{"formula": "CdF2(111) surface", "case": "reaction Cd(CH3)2* → Cd vacancy + Cd(CH3)2(g) at a top Cd atom (originally bonded to 7 F), cell area 1.50 nm²", "xc": "RPBE//r2SCAN+rVV10", "remark": "not checked against measurements; a state may be metastable", "ΔE_des of the etch product [eV]": -0.90}